| Compound | System | Method | Remark | Result |
|---|---|---|---|---|
| substrate-free HfO2 film 6 cation layers thick, cut parallel to the (101) plane of the tetragonal P42/nmc crystal | indexed in a 3.6 × 3.6 × 5.2 Å basis, double-sided H2O adsorption, 2 per side per 45 Å² cell | LDA on r2SCAN+rVV10 geometries | not checked against measurements | formation energy relative to monoclinic P21/c bulk and gas-phase H2O at 0 K 146.5 meV per cation; bulk energy of the parent phase with respect to monoclinic P21/c bulk 114.6 meV per cation |
| free-standing (111) slab of monoclinic (P21/c) ZrO2 with 2 cation layers | after adsorption of 4 H2O per 49 Å² on each of the two surfaces | one-shot HSE06 on r2SCAN+rVV10 orbitals and geometries | not checked against measurements | formation energy relative to monoclinic P21/c bulk and gas-phase H2O at 0 K -55.3 meV per cation |
| free-standing (011) slab of monoclinic (P21/c) Hf0.5Zr0.5O2 with 8 cation layers | Hf/Zr in alternate layers, double-sided adsorption, 4 H2O per side, cell area 38 Å² | r2SCAN+rVV10 | not checked against measurements | formation energy relative to monoclinic P21/c bulk and gas-phase H2O at 0 K -155.7 meV per cation |